Al6Cu2Ni3Co in P4mm, Hg_Al (site 2 of 6), 8.33% Hg-doped / PBEsol / density of states within about 0.4 eV of the Fermi energy: 0.372 states/eV per atom / spin polarisation in the vicinity of the Fermi level: 2.62 % / total magnetic moment per cell: 0.497 Bohr magnetons / maximum atom-resolved spin moment: 0.254 Bohr magnetons
MoW5Ta2N8 in P1, C_N (site 8 of 8), site fraction 1/16 / PBEsol / density of states within about 0.4 eV of the Fermi energy: 0.425 states/eV per atom
In4Pd2Sc3 in P-6 / HSEsol / density of states within about 0.4 eV of the Fermi energy: 0.285 states/eV per atom
Pt2Si (diplatinum silicide) in P31m, W_Pt (4-fold site), site fraction 1/18 / PBEsol / density of states within about 0.4 eV of the Fermi energy: 0.357 states/eV per atom
IrFe3 in R-3m, Au_Ir, site fraction 1/8 / PBEsol / density of states within about 0.4 eV of the Fermi energy: 0.863 states/eV per atom / spin polarisation in the vicinity of the Fermi level: -5.71 % / total magnetic moment per cell: 67.31 Bohr magnetons / maximum atom-resolved spin moment: 2.671 Bohr magnetons
ordered Mo2.5W0.5Si in P-4m2 / HSE06 / density of states within about 0.4 eV of the Fermi energy: 0.361 states/eV per atom / Hill-averaged shear modulus G_H: 150.5 GPa / modulus of elasticity (Hill average): 383.6 GPa / max. Γ phonon freq. (computed cell): 347.2 cm⁻¹ / Mo3Si–W3Si mixing energy (Pm-3n endmembers as reference): -2.341 meV/atom / Poisson's ratio ν_H in the Hill approximation: 0.274
Ta2Ru in P-3m1, Au substituting for Ru, 1 in 12 / r2SCAN / density of states within about 0.4 eV of the Fermi energy: 0.503 states/eV per atom
AlCr5V6 in Immm / HSE06 / density of states within about 0.4 eV of the Fermi energy: 0.628 states/eV per atom
VTi3CN3 in R3m / PBEsol / density of states within about 0.4 eV of the Fermi energy: 0.422 states/eV per atom
Pd6AuAg in P4/mmm, neutral Pd-on-Ag antisite, 32-atom cell / PBEsol / density of states within about 0.4 eV of the Fermi energy: 1.360 states/eV per atom
Ga3NAsSb in Cm, neutral V_Ga (site 1 of 3), 36-atom host supercell / HSE06 / density of states within about 0.4 eV of the Fermi energy: 0.131 states/eV per atom
In9La2Ca in P4/mmm, neutral V_In (site 1 of 4), 24-atom host supercell / r2SCAN / density of states within about 0.4 eV of the Fermi energy: 0.476 states/eV per atom
ZnY6Te3S2 in C2/m / HISS / density of states within about 0.4 eV of the Fermi energy: 0.307 states/eV per atom
CoFeSi in P-62m / HSE06 / density of states within about 0.4 eV of the Fermi energy: 0.276 states/eV per atom / spin polarisation in the vicinity of the Fermi level: -15.57 % / maximum atom-resolved spin moment: 2.886 Bohr magnetons
alpha-elemental tin in Fd-3m, Lu_Sn, site fraction 1/32 / r2SCAN / density of states within about 0.4 eV of the Fermi energy: 0.203 states/eV per atom
Ga3Au4La in P4/mmm / r2SCAN / density of states within about 0.4 eV of the Fermi energy: 0.409 states/eV per atom
Co8MoNb3 in Cm, neutral Nb_Co (site 6 of 6), 36-atom host supercell / HSE06 / density of states within about 0.4 eV of the Fermi energy: 0.802 states/eV per atom
Sn3Pd12Cr in P4/mmm / PBEsol / density of states within about 0.4 eV of the Fermi energy: 0.653 states/eV per atom / spin polarisation in the vicinity of the Fermi level: 34.37 % / maximum atom-resolved spin moment: 2.830 Bohr magnetons
Nb2Ta6Ti in P-3m1, Hf_Nb, site fraction 1/8 / MS-B86bl / density of states within about 0.4 eV of the Fermi energy: 1.385 states/eV per atom
Au12AgZn3 in P4/mmm, neutral Au vacancy (site 4 of 5), 32-atom cell / BEEF-vdW / density of states within about 0.4 eV of the Fermi energy: 0.286 states/eV per atom
SrCaAu2Ga2 in C2/m / SOGGA / density of states within about 0.4 eV of the Fermi energy: 0.536 states/eV per atom
RhCoNi2Ag2 in P1 / PBEsol / density of states within about 0.4 eV of the Fermi energy: 1.186 states/eV per atom / spin polarisation in the vicinity of the Fermi level: -52.02 % / maximum atom-resolved spin moment: 1.846 Bohr magnetons
Pd5Ge in C2/m / HSE06 / density of states within about 0.4 eV of the Fermi energy: 0.380 states/eV per atom
SnSi7C2 in Cm, neutral Li interstitial, 30-atom cell / PBEsol / density of states within about 0.4 eV of the Fermi energy: 0.125 states/eV per atom